HSE06 gives carbon at an interstitial site near the interface of nitrided SiO2 with the polar basal faces of 4H-SiC (5.9 Å into the 4H-SiC from interface 1, the Si face, (0001), of 4H-SiC against nitrided SiO2, bonded to 1 C + 2 Si at charge +2, bonded to 1 C + 3 Si at charge -2) (remark: one site in one model) a spin-only total magnetic moment of the supercell, charge state +2 of 0.00 μ_B, a nearest-neighbour distance of the C atom (C–C), q = +2 of 1.258 angstrom and an intrinsic atomic orbital (IAO) partial charge of C in charge state +2 of -0.27 e.